- ScIrCuSn [F-43m]: r2SCAN wavelength of the reflectance dip 390 nm, dip reflectance 38 %
- K2SrPaSe4 [P2/m]: r2SCAN+rVV10 mean atoms-in-molecules (AIM) basin volume for K 21.9 Å^3, mean atoms-in-molecules (AIM) basin volume for Sr 19.2 Å^3, mean atoms-in-molecules (AIM) basin volume for Pa 22.0 Å^3, mean atoms-in-molecules (AIM) basin volume for Se 40.9 Å^3
- Nb3Mn8Ga [R3m]: r2SCAN bulk modulus B0 88 GPa
- Sc6Au5Ga [Cmmm]: r2SCAN bare Drude plasma energy 3.44 eV, lowest bare plasma energy over all polarisations 2.99 eV, lowest bulk plasmon energy 12.39 eV, quasi-static Q_LSPR (−ε1/ε2) at 633 nm 0.17, solar absorptance of an opaque sample 44 %, T_vis of a 10 nm film 45 %
- CaNi2(VO)2(PO4)4 [Pmc21]: r2SCAN+U magnetic moment at the Ni site 1.68 Bohr magnetons
- Rb2CuVTe4 [Fddd]: r2SCAN+rVV10 average partial charge on rubidium by Bader partitioning 0.80 e, average partial charge on copper by Bader partitioning 0.19 e, average partial charge on vanadium by Bader partitioning 1.16 e, average partial charge on tellurium by Bader partitioning -0.74 e
- double perovskite Sr2HoRuO6: r2SCAN average spin moment per Ru atom including induced moments 2.91 Bohr magnetons
- KAgAu2F8 [I-4]: r2SCAN hole effective mass mh* in the (001) plane 3.1 m0